1. Cd deposited on CdZnTe2 (110): r²SCAN with HSE06 band edges (remark: this method failed a lab check: a barrier's change between two contacts on one III–V crystal; this method failed a lab check: a barrier's change between two nitrides or other such compounds on Si or Ge) φ_Bn 0.67 eV, φ_Bp 0.81 eV